Calculated properties

According to HSE06 hybrid DFT, the O 1s level in baddeleyite (zirconia) has a binding energy relative to the valence band maximum of 526.51 eV.
At the r2SCAN meta-GGA level, the Se 3d core level of tetradymite-type Bi2Te2Se (R-3m) (reference: 2H-NbSe2, in space group 194) shows a binding energy relative to the valence band maximum of 53.17 eV, a binding energy shift ΔE<sub>B</sub> of 0.07 eV, an initial-state core-level shift of 0.06 eV and a final-state part of the XPS binding energy shift of 0.01 eV.